First-principles data

1. Sc4Ni2GaGe4(1 1 0) slab (C2/m), 7.6 Å thick layer: HSE12s (remark: doubtful: it includes the strain energy of another functional's geometry) surface energy γ 1.82 J m-2
2. W2MoN3(11-20) slab (P-6m2), 4.3 Å thick layer: r²SCAN+rVV10 D(E) averaged from about 0.2 eV below to about 0.2 eV above EF 0.610 states/eV per atom